First-principles data

h-BN (P6<sub>3</sub>/mmc), (V<sub>B</sub> + O<sub>N</sub>) complex, at the measured lattice, charge -1, spin 1/2, about C2v symmetry, nucleus: B with 3 N at 1.40 to 1.49 Å, 1.4 Å from the atom with the most spin, mean of 2 alike by PBEsol on HSE06 geometries → ¹¹B Fermi contact term A<sub>iso</sub> 11.0 MHz, axial part b of the boron-11 hyperfine tensor (where A∥ = a + 2b) 4.93 MHz, e²qQ/h for ¹¹B 3.15 MHz, Voronoi atomic spin population ρ 0.015 electrons